Calculated properties

Q: What does transition-state theory on r²SCAN+rVV10 give for one Kr atom in amorphous SiO2 (at one cell's bottleneck, in a ring of 9 Si and 9 O atoms, centred 2.58 Å from the nearest atom of the undisturbed glass, closest contact Kr to O 2.84 Å) (remark: not checked against measurements; a learned potential made the glass; may hold only below about 10^5 Pa; uncertain by an order of magnitude or more)?
A: The log10 of that cell's dilute-gas permeability in mol/(m s Pa) at 25 °C is -19.9.

Q: What does transition-state theory on r²SCAN+rVV10 give for one Kr atom in amorphous organosilicate dielectric (SiCOH) averaging 0.67 methyl groups per silicon atom (simulated as Si27C18O45H54) (at the migration bottleneck of one glass model, centred 1.68 Å from the nearest atom before gas insertion, tightest contact 2.74 Å from guest Kr to host H) (remark: not checked against measurements; the glass is a bond-switching model; uncertain by an order of magnitude or more; a real film may be far more permeable)?
A: The log10 of that cell's dilute-gas permeability in mol/(m s Pa) at 25 °C is -19.9, the log10 of that cell's dilute-gas permeability in mol/(m s Pa) at 200 °C is -17.5 and the log10 of that cell's dilute-gas permeability in mol/(m s Pa) at 400 °C is -16.3.

Task: estimate the transition-state theory on r²SCAN+rVV10 result for one He atom in Si40O40N18C10H14 model of amorphous SiOCN with 11 at.% hydrogen (remark: not checked against measurements; the glass is a bond-switching model; uncertain by an order of magnitude or more; a real film may be far more permeable).
Answer: log10 of the permeation coefficient in mol/(m·s·Pa) (low-pressure limit, 25 °C, median of 5 cells) -17.2, log10 of the permeation coefficient in mol/(m·s·Pa) (low-pressure limit, 200 °C, median of 5 cells) -15.7 and log10 of the permeation coefficient in mol/(m·s·Pa) (low-pressure limit, 400 °C, median of 5 cells) -14.9

Task: estimate the transition-state theory on r²SCAN+rVV10 result for one Ar atom in hydrogenated amorphous silicon carbide (SiC:H) with 42% H (modelled as Si40C44H60) (at one cell's bottleneck, in a ring of 12 Si and 12 C atoms, centred 1.4 Å from the nearest atom of the undisturbed glass, closest contact Ar to H 2.23 Å) (remark: not checked against measurements; the glass is a bond-switching model; uncertain by an order of magnitude or more; a real film may be far more permeable).
Answer: log10 of that cell's dilute-gas permeability in mol/(m s Pa) at 25 °C -55.1, log10 of that cell's dilute-gas permeability in mol/(m s Pa) at 200 °C -40.0 and log10 of that cell's dilute-gas permeability in mol/(m s Pa) at 400 °C -32.3

Q: What does transition-state theory on r²SCAN+rVV10 give for one HF molecule in borophosphosilicate glass with three B and two P to 14 Si (modelled as Si28B6P4O75) (at one cell's bottleneck, in a ring of 9 Si, 2 B, 2 P and 13 O atoms, centred 2.33 Å from the nearest atom of the undisturbed glass, closest contact H to O 1.65 Å) (remark: not checked against measurements; the glass is a bond-switching model; may hold only below about 10^1 Pa; for the intact gas, which may also react with the glass; uncertain by an order of magnitude or more; a real film may be far more permeable)?
A: The log10 of that cell's dilute-gas permeability in mol/(m s Pa) at 25 °C is -12.3.